Computed values

At the MACE-MPA-0 (machine-learned potential) level, Li2Mg2TlGaO6 [C2] shows a volume per atom of 10 A^3/atom.
According to DFT (r2SCAN), BeZn2S2Te [Imm2] has a volume per atom of 21 A^3/atom.
At the PET-OMAD-S (machine-learned potential) level, YCo2Ge2 [I4/mmm] shows a volume per atom of 15 A^3/atom.
According to HISS, Mn1 Pb1 Rh1 Ti1 [F-43m] has a volume per atom of 15 A^3/atom.
At the HSE03 level, Ag3 Cu1 Ti2 [P-6m2] (-1.5% equibiaxial strain in (11-20)) shows a volume per atom of 16 A^3/atom.
At the SevenNet-l3i5 (machine-learned potential) level, Cs2AgPBr6 [Fm-3m] shows a volume per atom of 33 A^3/atom.
According to DFT (PBEsol), antiperovskite Ni3ZnC (-0.8% equibiaxial strain in (001)) has a volume per atom of 10 A^3/atom.
According to DFT (PBEsol), Nb6InSn [Pm-3] (-2% uniaxial strain along [001]) has a volume per atom of 18 A^3/atom.